CCSD(T)//PBE0-D3(BJ) run on gas-phase reaction InBr3(OH2) → InBr3 + H2O finished: bond strength as the dissociation enthalpy at T = 298 K = 70.0 kJ/mol
r²SCAN-D4//PBE0-D3(BJ) run on gas-phase reaction ScHCl2 → ScCl2 + H (remark: not checked against measurements) finished: bond strength as the dissociation enthalpy at T = 298 K = 282.8 kJ/mol
PBE0-D3(BJ) run on gas-phase reaction ZrCl2(OH)2 → ZrCl(OH)2 + Cl (remark: not checked against measurements) finished: bond strength as the dissociation enthalpy at T = 298 K = 486.4 kJ/mol, entropy of reaction, ΔS_rxn (T = 298 K, P = 1 bar) = 130 J/(mol K)
ωB97M-V//PBE0-D3(BJ) run on the gas-phase reaction Rh(MeCp)(C2H4)2 → Rh(MeCp)(C2H4) + C2H4 (remark: not checked against measurements) finished: bond strength as the dissociation enthalpy at T = 298 K = 156.1 kJ/mol, ΔrG (298 K, 1 bar) = 107 kJ/mol, ΔrG (500 K, 1 bar) = 72 kJ/mol, ΔrG (700 K, 1 bar) = 39 kJ/mol